Compound & Symmetry & Functional & Heat of formation [eV per atom] \\
\hline
YZrC2 & P4/mmm & DFT (PBEsol) & -0.4 \\
rhombohedral GeSnSeTe & R$\bar{3}$m & PET-OMat-S (machine-learned potential) & -0.2 \\